Simulation summary

Ca$_{2}$CrPt$_{4}$Ge$_{3}$ (calcium chromium platinum germanide) (P$\bar{4}$m2) by DFT-r2SCAN → density of states at the Fermi energy including spin-orbit interaction 0.50 per eV per atom
Pd$_{12}$Pt$_{6}$Sn intermetallic (R$\bar{3}$) by DFT-r2SCAN → magnetic moment 0.2 μ_B/atom